Within rev-vdW-DF2, the reaction CoCl2* → CoCl* + Cl* on Al/Co-terminated CoAl(110) precovered with 5.5 C2H5 per nm² (0.91 nm² cell) (remark: the saddle has no imaginary mode on a rigid slab; the layer rearranges into a higher form than its reference, and a lower one may exist; the search may have missed a lower arrangement of the layer) is found to have a d(Co–Cl) at the transition state for the bond being cleaved of 2.71 Å, a Bader charge on the adsorbate in the transition state (net) of -1.42 e and a zero-point energy correction to the forward activation energy of -0.01 eV.